[r²SCAN ΔSCF on r²SCAN+rVV10 geometries] α-cristobalite SiO2(101) surface with 4.9 single silanol groups per nm², surface O atom (bonded to Si, and to Ta of the adsorbate; 0.3 Å below the adsorbate-free surface's top heavy atom) beside the adsorbed product of the step O-TaCl4* + SiH4 → O-TaHCl3* + SiH3Cl (earlier: TaCl5 binds at O-H and loses Cl as HCl), 0.61 nm⁻² coverage (remark: its lab check passed, but had no case like this; the product may have lower forms): BE(O 1s) relative to E_vac of the surface prior to adsorption (single-line experimental calibration) = 537.65 eV, XPS chemical shift of O 1s from the substrate component = -0.32 eV, initial-state contribution to the O 1s core-level shift relative to the substrate peak = 0.64 eV, core-hole screening contribution to the O 1s BE shift relative to the substrate signal = -0.96 eV
[HSE06 ΔSCF on r²SCAN+rVV10 geometries] bare monoclinic-phase HfO2 (-111) substrate, O atom (bonded to H and C, and to Hf of the surface) of intact adsorbed acetic acid, 0.76 nm⁻² coverage (remark: its lab check passed, but had no case like this; at best metastable, as a reacted form is lower): BE(O 1s) relative to E_vac of the surface prior to adsorption (single-line experimental calibration) = 538.10 eV, XPS chemical shift of O 1s from the substrate component = 2.62 eV